Computed values

compound & symmetry & case & method & remark & near-Fermi-level density of states (DOS, window half-width ≈ 0.2 eV) [states/eV per atom] \\
\hline
ruthenium aluminum silicide (RuAl6Si2) & P-62m & (10-10)-oriented surface, 17.5-Å-thick slab & MS1 & - & 0.226 \\
AuAg8 & I4/mmm & (100) surface, 8.6 Å film & vdW-DF & - & 0.305 \\
intermetallic PdAu4Ag3 & - & (100)-oriented film, film thickness ca. 10 Å, Miller indices {110} in the underlying tetragonal lattice, Cu substitution at the outermost Ag positions & optB88-vdW & - & 0.287 \\
titanium vanadium carbide (Ti2VC) & P63/mmc & (11-20)-oriented surface, 5.9-Å-thick slab & r2SCAN & - & 0.940 \\
(010) intermetallic La5FeAg2 surface & Pbam & 6.1-Å-thick slab & HISS+SOC & doubtful & 0.833 \\
Nb3W2Mo4 & P-3m1 & - & HISS & doubtful & 0.427 \\
intermetallic LaPd4In2 & - & (101)-oriented film, ca. 9 Å thick, in the ordered crystal's own setting, outermost In sites occupied by Sn & r2SCAN & - & 0.414 \\
(100) Sc5GeTe4 surface & I4/m & 9.1-Å-thick slab & LDA & - & 0.685 \\
(11-20) intermetallic Ni2CuAl4 surface & R-3m & 10.1-Å-thick slab & LDA & - & 0.364 \\
intermetallic Rh3Ga2Al2 & R-3m & - & r²SCAN+SOC & - & 0.459 \\
(11-20) intermetallic Au2In2SnBi surface & R3m & 6.9-Å-thick slab & r2SCAN & doubtful & 0.478 \\
(110) intermetallic Nb5W4 surface & I4/mmm & 13.7-Å-thick slab & r²SCAN+SOC & - & 0.854 \\